triclinic ruthenium osmium phosphide (RuOs2P12) [P-1] was studied in PET-OMAD-S (machine-learned potential), where its ΔH_f equals -0.47 eV/atom. Within r2SCAN, orthorhombic titanium platinum nickel silicide (Ti3Pt2NiSi3) [Imm2] is found to have a ΔH_f of -0.96 eV/atom. Within rVV10, tetragonal Co-Mg-In compound CoMg3In [P4/mmm] is found to have a ΔH_f of 0.21 eV/atom. orthorhombic zirconium titanium gallium carbide (Zr2TiGaC) [Cmcm] was studied in TM (remark: doubtful: it includes the strain energy of another functional's geometry), where its ΔH_f equals -0.73 eV/atom. Within r2SCAN, Pd8SbSe2 [C2/m] is found to have a ΔH_f of -0.27 eV/atom. Within PBEsol, hexagonal zirconium nickel germanide (ZrNi3Ge2) [P6_3/mmc] is found to have a ΔH_f of -0.59 eV/atom. Within PBEsol, Zr3Ti3CoSe2 [P-62m] is found to have a ΔH_f of -0.83 eV/atom. A nanosheet of monoclinic Sn2TeSe6 [C2/m] (layer number N = 1) was studied in PET-OMat-S+D3(BJ) (machine-learned potential), where its ΔH_f equals -0.17 eV/atom. Within r2SCAN, rhombohedral strontium tin oxide (Sr4SnO6) [R-3c] is found to have a ΔH_f of -2.77 eV/atom. Within vdW-DF-cx, triclinic zirconium zinc cadmium oxide (Zr4ZnCdO) [P-1] (remark: doubtful: it includes the strain energy of another functional's geometry) is found to have a ΔH_f of -0.94 eV/atom. monoclinic Ag-Au-Cu compound Ag4Au5Cu [P2/m] was studied in HSE06, where its ΔH_f equals -0.06 eV/atom. orthorhombic ordered W0.75Mo0.25Si2 [Cmmm] was studied in PBEsol, where its ΔH_f equals -0.49 eV/atom. Within r2SCAN, trigonal Ba2SH2 [P-3m1] is found to have a ΔH_f of -1.33 eV/atom. MnPt4Co5 [P4/m] was studied in N12 (remark: doubtful: it includes the strain energy of another functional's geometry), where its ΔH_f equals -0.05 eV/atom. Y2MnAsO8 [I-4m2] was studied in optPBE-vdW (remark: doubtful: it includes the strain energy of another functional's geometry), where its ΔH_f equals -2.60 eV/atom. Within r²SCAN+rVV10, a sheet of AlGeTe3 [Cmc21] (1 layer) is found to have a ΔH_f of -0.17 eV/atom. ZnCd3Te4 [P-43m] was studied in vdW-DF-C09 (remark: doubtful: it includes the strain energy of another functional's geometry), where its ΔH_f equals -0.22 eV/atom. Within MACE-MPA-0 (machine-learned potential), rhombohedral Y8C3N [R-3m] is found to have a ΔH_f of -0.54 eV/atom. Within r2SCAN, Au5Cu6Zn [Immm] is found to have a ΔH_f of -0.07 eV/atom. NaLi2Nb3Rh3In3 [Imm2] was studied in HSE06, where its ΔH_f equals -0.37 eV/atom. Within r²SCAN+D3(BJ), orthorhombic magnesium tin oxide (Mg3Sn5O8) [Cmm2] is found to have a ΔH_f of -1.82 eV/atom. Within r2SCAN, monoclinic Mn-Fe-Pt-Ni compound MnFePt2Ni8 [C2/m] is found to have a ΔH_f of -0.18 eV/atom. Within WC, CdZn2S2Te [P3m1] (remark: doubtful: it includes the strain energy of another functional's geometry) is found to have a ΔH_f of -0.53 eV/atom. tetragonal calcium silver gallium selenide (Ca2AgGaSe4) [I-42m] was studied in LDA, where its ΔH_f equals -1.04 eV/atom. cubic Ta-Ni compound Ta3Ni [Pm-3n] was studied in HSE06 (remark: doubtful: it includes the strain energy of another functional's geometry), where its ΔH_f equals -0.04 eV/atom. Within PET-MAD-S 1.6 (machine-learned potential), Au3Ag2In2 [P-1] is found to have a ΔH_f of -0.10 eV/atom. monoclinic SnGe2Se6 [C2/c] was studied in HSE06, where its ΔH_f equals -0.30 eV/atom. Within vdW-DF-cx, orthorhombic Sc3CuZn2CdSi2 [Amm2] is found to have a ΔH_f of -0.63 eV/atom. Within r2SCAN, tetragonal ordered CuIn0.5Ga0.5S2 [I-42m] is found to have a ΔH_f of -0.68 eV/atom. tetragonal ordered AlZrTe0.75Se0.25 [I4mm] was studied in PBEsol, where its ΔH_f equals -0.32 eV/atom. orthorhombic Ti2PdSiGe [Pmc2_1] was studied in r2SCAN, where its ΔH_f equals -0.72 eV/atom. tetragonal ordered BiOBr0.5I0.5 [P4mm] was studied in HSE06+D3(BJ) (remark: doubtful: it includes the strain energy of another functional's geometry), where its ΔH_f equals -1.21 eV/atom.